According to DFT-HSE06, a cobalt-on-zirconium substitution (Co_Zr) in monoclinic ZrO2 (P2_1/c, #14) has a distance from the Co atom to its nearest neighbour, O (charge +3) of 1.70 Å, a displacement of the Co atom from the lattice site (charge +3) of 0.76 Å, a distance from the Co atom to its nearest neighbour, O (charge +2) of 1.80 Å, a displacement of the Co atom from the lattice site (charge +2) of 0.46 Å, a distance from the Co atom to its nearest neighbour, O (charge -1) of 1.92 Å and a displacement of the Co atom from the lattice site (charge -1) of 0.18 Å. According to DD-RSH-CAM, interstitial Co in β-Ga2O3 (C2/m) has a distance from the Co atom to its nearest neighbour, O (charge +5) of 1.92 Å, a distance from the Co atom to its nearest neighbour, O (charge +3) of 1.82 Å, a distance from the Co atom to its nearest neighbour, O (charge +2) of 1.86 Å and a distance from the Co atom to its nearest neighbour, O (charge +1) of 1.84 Å. According to DFT-HSE06, a cobalt-on-silicon substitution (Co_Si) in N2 O1 Si2 (Cmc2_1, #36) has a distance from the Co atom to its nearest neighbour, O (charge -2) of 1.86 Å and a displacement of the Co atom from the lattice site (charge -2) of 0.13 Å. At the DD-RSH-CAM level, interstitial Co in wurtzite ZnO (P63mc) (remark: this charge state isn't settled) shows a distance from the Co atom to its nearest neighbour, O (charge +3) of 1.76 Å and a distance from the Co atom to its nearest neighbour, O (charge +2) of 2.02 Å. At the DFT-r2SCAN level, Co on Ti's site in tetragonal BaTiO3 (P4mm) (remark: the perfect host is probably unstable at 0 K) shows a distance from the Co atom to its nearest neighbour, O (charge -2) of 2.05 Å, a displacement of the Co atom from the lattice site (charge -2) of 0.12 Å, a distance from the Co atom to its nearest neighbour, O (charge -3) of 2.08 Å and a displacement of the Co atom from the lattice site (charge -3) of 0.12 Å. According to DFT-HSE06, an interstitial cobalt atom (Co_i) in wurtzite BeO (remark: the guest may have taken a host atom's site) has a distance from the Co atom to its nearest neighbour, O (charge +2) of 1.81 Å. At the DFT-HSE06 level, an interstitial cobalt atom (Co_i) in tetragonal PbTiO3 shows a distance from the Co atom to its nearest neighbour, O (charge +3) of 1.80 Å, a distance from the Co atom to its nearest neighbour, O (charge +2) of 1.83 Å and a distance from the Co atom to its nearest neighbour, O (charge +1) of 1.91 Å. At the DD-RSH-CAM level, a cobalt-on-magnesium substitution (Co_Mg) in normal spinel MgAl2O4 shows a distance from the Co atom to its nearest neighbour, O (charge +3) of 1.78 Å, a displacement of the Co atom from the lattice site (charge +3) of 0.00 Å, a distance from the Co atom to its nearest neighbour, O (charge +1) of 1.86 Å, a displacement of the Co atom from the lattice site (charge +1) of 0.00 Å, a distance from the Co atom to its nearest neighbour, O (charge 0) of 1.97 Å and a displacement of the Co atom from the lattice site (charge 0) of 0.00 Å. At the DFT-HSE06 level, a cobalt-on-germanium substitution (Co_Ge) in rutile GeO2 (P4_2/mnm, #136) (remark: this charge state isn't settled) shows a distance from the Co atom to its nearest neighbour, O (charge 0) of 1.86 Å, a displacement of the Co atom from the lattice site (charge 0) of 0.00 Å, a distance from the Co atom to its nearest neighbour, O (charge -1) of 1.89 Å, a displacement of the Co atom from the lattice site (charge -1) of 0.00 Å, a distance from the Co atom to its nearest neighbour, O (charge -2) of 2.01 Å and a displacement of the Co atom from the lattice site (charge -2) of 0.00 Å. At the DFT-r2SCAN level, an interstitial cobalt atom (Co_i) in rutile TiO2 (P4_2/mnm, #136) shows a distance from the Co atom to its nearest neighbour, O (charge +4) of 1.84 Å, a distance from the Co atom to its nearest neighbour, O (charge +3) of 1.84 Å, a distance from the Co atom to its nearest neighbour, O (charge +2) of 1.84 Å and a distance from the Co atom to its nearest neighbour, O (charge +1) of 1.93 Å. At the DD-RSH-CAM level, a cobalt-on-gallium substitution (Co_Ga) in Ga1 In1 O4 Zn1 (R3m, #160) (remark: this charge state isn't settled) shows a distance from the Co atom to its nearest neighbour, O (charge -1) of 2.03 Å and a displacement of the Co atom from the lattice site (charge -1) of 0.08 Å.